DFT results

r2SCAN on r2SCAN+rVV10 geometries predicts that a surface Ir atom (bonded to 9 Ir, and to O of the adsorbate; 0.1 Å above the adsorbate-free surface's top heavy atom) beside intact adsorbed EtCOOH on bare Ir(111) slab (coverage 0.98 per nm²) has a Bader charge of Ir (ground state) of 0.15 e and a Bader charge of Ir (with the core hole, counting its charge) of -0.01 e.